DFT results

HSE06 run on CuLaBaS3(010) slab (space group P21/m), film 4.1 angstroms in thickness finished: computed E_g^dir = 2.727 eV
HSE06 run on IrPTe(001) slab (space group P213), film 9.0 angstroms in thickness finished: computed E_g^dir = 0.809 eV
HSE06 run on Ge2STe(010) slab (space group P21/m), film 6.0 angstroms in thickness finished: computed E_g^dir = 1.307 eV
sX-LDA run on SnKH(100) slab (space group Ama2), film 7.0 angstroms in thickness finished: computed E_g^dir = 1.416 eV